First-principles data

According to r2SCAN+U, FeSbO2F2 (C2/c, No. 15) has a B0 of 70 GPa. According to r2SCAN, Nb4LaO6 (P4/mmm, No. 123) has a B0 of 217 GPa. At the r2SCAN+rVV10 level, SnIn2Y (P4/mmm, No. 123) shows a B0 of 65 GPa. According to r2SCAN, cubic antiperovskite Na3OI has a B0 of 34 GPa.